Calculated properties

Q: What does r2SCAN meta-GGA give for an O atom (bonded to 2 Ga and 1 Zn; 2.87 Å from the defect) at an O vacancy with one H 2.1 Å away (charge -1; as H on metal; the missing O was bonded to 3 Ga; the metals nearest to the vacant site are Ga at 1.5 Å, Ga at 1.6 Å, Ga at 2.1 Å, Ga at 3.2 Å and Zn at 3.3 Å) in amorphous Ga-Zn mixed oxide with a molar Ga-to-Zn ratio of 5:1 (remark: not checked against measurements; a learned potential made the glass; metals trap two of the electrons; without the cell's charged background, about 0.2 eV higher per unit of positive charge; with the core hole its sign may differ)?
A: The O 1s binding energy shift in the initial-state approximation, relative to the O mean in the pristine film is 0.07 eV and the initial-state oxygen 1s core-electron binding energy minus that of the same atom without the defect is -0.20 eV.